First-principles data

crystal; symmetry; system; lab value; method; result
monoclinic LaVO4; -; non-spin-polarized; -; r2SCAN+rVV10; "density ρ 5.11 g/cm³; cohesive energy E_c 6.74 eV/atom"
BeSi30N40; Pm; -; -; r²SCAN; "density ρ 3.21 g/cm³; decomposition energy ΔE_d (compound minus competing phases) 55 meV/atom; cohesive energy E_c 5.95 eV/atom"
HfZrI8; P2/c; -; -; r²SCAN; "density ρ 4.86 g/cm³; decomposition energy ΔE_d (compound minus competing phases) 1 meV/atom; cohesive energy E_c 3.28 eV/atom"
KSc4Zr3N8; R-3m; -; -; r²SCAN; "density ρ 5.02 g/cm³; decomposition energy ΔE_d (compound minus competing phases) 15 meV/atom; cohesive energy E_c 6.44 eV/atom; density of states at the Fermi energy 0.07 per eV per atom"
CaCu12Be5Ge6Se24; C2; -; -; HSE; "density ρ 5.21 g/cm³; decomposition energy ΔE_d (compound minus competing phases) 40 meV/atom"
Ca3SnTe4; Pm-3m; -; -; r²SCAN; "density ρ 4.81 g/cm³; decomposition energy ΔE_d (compound minus competing phases) 5 meV/atom; cohesive energy E_c 3.83 eV/atom"
Na4CaCr3O12; Ia-3; -; -; r²SCAN; "density ρ 3.01 g/cm³; decomposition energy ΔE_d (compound minus competing phases) 20 meV/atom; cohesive energy E_c 4.73 eV/atom"
Cd14SnTe16; Cm; -; -; r2SCAN+rVV10; "density ρ 5.76 g/cm³; decomposition energy ΔE_d (compound minus competing phases) 27 meV/atom; cohesive energy E_c 2.46 eV/atom"
HfZrFe4Si2; P4/mmm; -; -; r²SCAN; "density ρ 9.01 g/cm³; decomposition energy ΔE_d (compound minus competing phases) 223 meV/atom; cohesive energy E_c 5.30 eV/atom"
Hf4Zr2Sn3N4; Pmm2; -; -; r²SCAN; "density ρ 10.50 g/cm³; decomposition energy ΔE_d (compound minus competing phases) 121 meV/atom; cohesive energy E_c 6.31 eV/atom; density of states at the Fermi energy 0.34 per eV per atom"
Na4AgCl6; Cc; -; -; r2SCAN+rVV10; "density ρ 2.71 g/cm³; decomposition energy ΔE_d (compound minus competing phases) 51 meV/atom; cohesive energy E_c 3.08 eV/atom"
Fe5O7; Cm; -; -; r2SCAN+U; "density ρ 5.54 g/cm³; decomposition energy ΔE_d (compound minus competing phases) 126 meV/atom"
Ba3AgCdS3F3; Pmmn; -; -; r²SCAN; "density ρ 5.26 g/cm³; decomposition energy ΔE_d (compound minus competing phases) 12 meV/atom; cohesive energy E_c 4.51 eV/atom"
K2Ge2SiO7; P-421m; -; -; r2SCAN+rVV10; "density ρ 3.41 g/cm³; cohesive energy E_c 5.13 eV/atom"
CsHf8Cu4Si8P4Se4Br; Cmmm; -; -; r2SCAN+rVV10; "density ρ 7.71 g/cm³; decomposition energy ΔE_d (compound minus competing phases) 30 meV/atom; cohesive energy E_c 5.50 eV/atom; density of states at the Fermi energy 0.15 per eV per atom"
CuBe3; R3m; -; -; r²SCAN; "density ρ 4.34 g/cm³; decomposition energy ΔE_d (compound minus competing phases) -6 meV/atom; cohesive energy E_c 3.94 eV/atom; density of states at the Fermi energy 0.11 per eV per atom"
ZrSi2; P6_222; -; ZrSi2 (orthorhombic, Cmcm): density = 4.87 g/cm³; r2SCAN+rVV10; "density ρ 4.94 g/cm³; decomposition energy ΔE_d (compound minus competing phases) 166 meV/atom; cohesive energy E_c 5.72 eV/atom; density of states at the Fermi energy 0.39 per eV per atom"
OsSi2P4; Pc; -; -; SCAN; density ρ 5.44 g/cm³
Ba2CBi; Cc; -; -; r2SCAN+rVV10; "density ρ 6.01 g/cm³; cohesive energy E_c 4.45 eV/atom"
Li14UZr6N14; P-3; -; -; r²SCAN; "density ρ 4.96 g/cm³; decomposition energy ΔE_d (compound minus competing phases) 10 meV/atom; cohesive energy E_c 4.96 eV/atom"
TiVMo; P3m1; -; -; r²SCAN; "density ρ 7.12 g/cm³; decomposition energy ΔE_d (compound minus competing phases) 24 meV/atom; cohesive energy E_c 5.07 eV/atom; density of states at the Fermi energy 0.86 per eV per atom"
Nb4N5; P63/mmc; no spin; -; r²SCAN; "density ρ 7.71 g/cm³; cohesive energy E_c 6.60 eV/atom; density of states at the Fermi energy 0.426 per eV per atom"
Mo2N3; P6_3/mcm; -; -; r²SCAN; "density ρ 7.06 g/cm³; decomposition energy ΔE_d (compound minus competing phases) 153 meV/atom; cohesive energy E_c 5.49 eV/atom; density of states at the Fermi energy 0.15 per eV per atom"
NdZnAsO; R-3m; -; -; r²SCAN; "density ρ 6.65 g/cm³; decomposition energy ΔE_d (compound minus competing phases) 10 meV/atom"
Zr6As5N2H2; R-3m; -; -; r2SCAN+D4; "density ρ 6.27 g/cm³; decomposition energy ΔE_d (compound minus competing phases) 235 meV/atom; density of states at the Fermi energy 0.27 per eV per atom"
Mo6Zn3GaN2; R32; -; -; r²SCAN; "density ρ 9.26 g/cm³; decomposition energy ΔE_d (compound minus competing phases) 69 meV/atom; cohesive energy E_c 4.42 eV/atom; density of states at the Fermi energy 0.60 per eV per atom"
TaNi5PoSe; Cmmm; -; -; r2SCAN+rVV10; "density ρ 9.81 g/cm³; cohesive energy E_c 5.01 eV/atom; density of states at the Fermi energy 0.471 per eV per atom"
Mg6NiO8; Fm-3m; -; -; r2SCAN+U; "density ρ 3.82 g/cm³; decomposition energy ΔE_d (compound minus competing phases) -15 meV/atom"
TiS3; P2_1/m; -; density = 3.25 g/cm³ (x-ray); r2SCAN+rVV10; "density ρ 3.22 g/cm³; decomposition energy ΔE_d (compound minus competing phases) -24 meV/atom; cohesive energy E_c 4.68 eV/atom"
Na2Mg5B4N8; C222; -; -; r²SCAN; "density ρ 1.88 g/cm³; decomposition energy ΔE_d (compound minus competing phases) 38 meV/atom; cohesive energy E_c 4.87 eV/atom"
Fe2Sb; R-3m; -; -; r²SCAN; "density ρ 8.10 g/cm³; cohesive energy E_c 3.88 eV/atom; density of states at the Fermi energy 0.394 per eV per atom"
ZrZnGa22As24; P1; -; -; r²SCAN; "density ρ 5.25 g/cm³; decomposition energy ΔE_d (compound minus competing phases) 37 meV/atom; cohesive energy E_c 3.33 eV/atom"